Formula & Space group & Functional & Shear modulus [GPa] & Tensile modulus [GPa] & experimental value \\
\hline
HfTi2N & C2221 & DFT-r2SCAN & 91 & 232 & - \\
CsCu$_2$Ti$_2$Te$_8$ & Cm, no. 8 & r2SCAN+rVV10 & 18 & 44 & - \\
antifluorite magnesium methanide & - & DFT-r2SCAN & 89 & 205 & - \\
caesium tetrachloroferrate(III) & Pnma, no. 62 & r2SCAN+U+rVV10 & 4 & 10 & - \\
Ba$_8$Nb$_7$O$_{24}$ & P$\bar{3}$m1, no. 164 & DFT-r2SCAN & 74 & 189 & - \\
BaCu$_9$Sn$_4$ & I4/mcm, no. 140 & DFT-r2SCAN & 56 & 141 & - \\
Ba$_2$ZrS$_4$ & I4/mmm, no. 139 & r2SCAN+rVV10 & 32 & 82 & - \\
Sr$_3$Ga$_2$P$_4$ & C2/c, no. 15 & DFT-r2SCAN & 32 & 79 & - \\
Ca$_2$Sn$_3$O$_8$ & C2/m, no. 12 & r2SCAN+rVV10 & 52 & 136 & - \\
Ti$_2$CuSb$_3$ & P$\bar{4}$m2, no. 115 & DFT-PBEsol & 58 & 147 & - \\
μ-Nb$_6$Fe$_7$ & R$\bar{3}$m, no. 166 & DFT-r2SCAN & 91 & 233 & - \\
carbon & Immm, no. 71 & r2SCAN+rVV10 & 36 & 86 & C (diamond, Fd-3m): shear modulus = 520 GPa, Young's modulus = 1200 GPa (298 K) \\
MgIn2GeN4 & I-42m & DFT-r2SCAN & 70 & 181 & - \\
Y7CoAl24O48 & C2 & DFT-r2SCAN & 81 & 208 & - \\
Y$_2$PtGa$_3$ & Cm, no. 8 & DFT-r2SCAN & 53 & 134 & - \\
MgIn2S4 & Fd-3m & r2SCAN+rVV10 & 27 & 73 & - \\
In$_3$CrO$_6$ & R$\bar{3}$, no. 148 & DFT-r2SCAN & 72 & 190 & - \\
Hf7ZrO16 & I-4m2 & DFT-r2SCAN & 64 & 174 & - \\
dolomite calcium magnesium dicarbonate & - & r2SCAN+rVV10 & 49 & 127 & shear modulus = 45 GPa (dolomite), Young's modulus = 116.6 GPa (dolomite) \\
Pb$_3$UO$_6$ & Pnma, no. 62 & DFT-r2SCAN & 29 & 75 & - \\
ScTa$_2$S$_6$ & P$\bar{3}$1m, no. 162 & r2SCAN+rVV10 & 30 & 73 & - \\
Sc$_2$TiPt$_3$ & P4/mmm, no. 123 & DFT-r2SCAN & 40 & 111 & - \\
wurtsalt ZnZrN$_2$ & P3m1, no. 156 & DFT-r2SCAN & 89 & 231 & - \\
Y$_4$Mo$_4$O$_{11}$ & Pbam, no. 55 & r2SCAN+rVV10 & 78 & 205 & - \\
BaPt$_2$Al & P6$_3$/mmc, no. 194 & DFT-r2SCAN & 27 & 72 & - \\
Hf2V2C3 & C2/m & DFT-r2SCAN & 152 & 370 & - \\
BaCu$_2$As$_2$ & I4/mmm, no. 139 & DFT-r2SCAN & 30 & 77 & - \\
ZrPd$_3$ & Pm$\bar{3}$m, no. 221 & DFT-r2SCAN & 82 & 214 & - \\
PKU-5 (Al4B6O15) & - & DFT-r2SCAN & 80 & 195 & - \\
CaCu$_3$S$_3$ & R$\bar{3}$, no. 148 & DFT-r2SCAN & 30 & 79 & - \\
ZrCoP & Pnma & r2SCAN+rVV10 & 127 & 317 & - \\
dolomite-type CaSn(BO$_3$)$_2$ & - & r2SCAN+rVV10 & 65 & 169 & - \\